Computed values

BaGd2Te4 in Pnma; r2SCAN+rVV10; heat of formation: -1.82 eV atom⁻¹
GaCoMg2 in P6_3/mmc; DFT (r2SCAN); max. atomic-sphere spin moment m_s: 1.08 μB